First-principles data

1. Sc2SiGeS6 (R3): HSE06+D3(BJ) (remark: without LO-TO splitting) maximum zone-center phonon frequency (no LO-TO splitting) 533 cm⁻¹
2. D022 VNi3 (I4/mmm), +1.5% biaxial strain in the (001) plane: HSEsol (remark: without LO-TO splitting) maximum zone-center phonon frequency (no LO-TO splitting) 279 cm⁻¹
3. Cs2SI4 (No. 139): HSE (remark: without LO-TO splitting) maximum zone-center phonon frequency (no LO-TO splitting) 178 cm⁻¹
4. full-Heusler AlFe2Nb (No. 225), (110) biaxial strain, ε = -2%: GGA-PBEsol (remark: without LO-TO splitting) maximum zone-center phonon frequency (no LO-TO splitting) 373 cm⁻¹
5. TiCs2F4Cl2 (No. 12), at 1 GPa: PET-OMat-S (machine-learned potential) (remark: without LO-TO splitting) maximum zone-center phonon frequency (no LO-TO splitting) 568 cm⁻¹
6. Nb2Sn (Cmmm), on the lattice of Hf2Sn: SevenNet-0 (machine-learned potential) (remark: without LO-TO splitting) maximum zone-center phonon frequency (no LO-TO splitting) 176 cm⁻¹
7. CuSr2LiO4 (No. 123): r2SCAN+D4 (remark: without LO-TO splitting) maximum zone-center phonon frequency (no LO-TO splitting) 601 cm⁻¹
8. MnMgTeO6 (No. 149): GGA-PBEsol (remark: not the ground state; without LO-TO splitting) maximum zone-center phonon frequency (no LO-TO splitting) 670 cm⁻¹
9. Ga3In2P4Sb (No. 160): r²SCAN (remark: without LO-TO splitting) maximum zone-center phonon frequency (no LO-TO splitting) 368 cm⁻¹
10. AlGaAsSb (No. 156), at 6 GPa: GGA-PBEsol (remark: without LO-TO splitting) maximum zone-center phonon frequency (no LO-TO splitting) 364 cm⁻¹
11. CH3Cl (No. 36), at 6 GPa: PET-OMat-S+D3(BJ) (machine-learned potential) (remark: without LO-TO splitting) maximum zone-center phonon frequency (no LO-TO splitting) 3142 cm⁻¹
12. Mg3Zn2O5 (R-3m): rigid-ion Morse (force field) (remark: without LO-TO splitting) maximum zone-center phonon frequency (no LO-TO splitting) 722 cm⁻¹
13. Al3InAs2Sb2 (No. 160): AM05 (remark: without LO-TO splitting) maximum zone-center phonon frequency (no LO-TO splitting) 353 cm⁻¹
14. AlGa3NAs3 (No. 6), (001) biaxial strain, ε = +0.5%: GGA-PBEsol (remark: without LO-TO splitting) maximum zone-center phonon frequency (no LO-TO splitting) 505 cm⁻¹
15. Na2CsNbO4 (I-42m), -2% biaxial strain in the (001) plane: BLYP+D3(BJ) (remark: without LO-TO splitting) maximum zone-center phonon frequency (no LO-TO splitting) 795 cm⁻¹
16. CaAuAgGeTe4 (No. 82): r²SCAN (remark: without LO-TO splitting) maximum zone-center phonon frequency (no LO-TO splitting) 210 cm⁻¹
17. ZrSc2SrO6 (No. 164): r²SCAN (remark: without LO-TO splitting) maximum zone-center phonon frequency (no LO-TO splitting) 809 cm⁻¹
18. SrCaAgSb (F-43m): MACE-MPA-0 (machine-learned potential) (remark: without LO-TO splitting) maximum zone-center phonon frequency (no LO-TO splitting) 136 cm⁻¹
19. PdRb2H6 (No. 225), at 3 GPa: PBEsol+D3(BJ) (remark: without LO-TO splitting) maximum zone-center phonon frequency (no LO-TO splitting) 1984 cm⁻¹
20. Bi2Pd8PtNi (No. 12), at 6 GPa: r²SCAN (remark: without LO-TO splitting) maximum zone-center phonon frequency (no LO-TO splitting) 212 cm⁻¹
21. PbAg2SrS4 (No. 121): PET-MAD-S 1.6 (machine-learned potential) (remark: without LO-TO splitting) maximum zone-center phonon frequency (no LO-TO splitting) 316 cm⁻¹
22. Sn3Ge2 (No. 44), at 2 GPa: PET-OMat-S (machine-learned potential) (remark: without LO-TO splitting) maximum zone-center phonon frequency (no LO-TO splitting) 231 cm⁻¹
23. RuVP (No. 216): GGA-PBEsol (remark: without LO-TO splitting) maximum zone-center phonon frequency (no LO-TO splitting) 318 cm⁻¹
24. TiTa7 (P4/mmm): GGA-PBEsol (remark: without LO-TO splitting) maximum zone-center phonon frequency (no LO-TO splitting) 211 cm⁻¹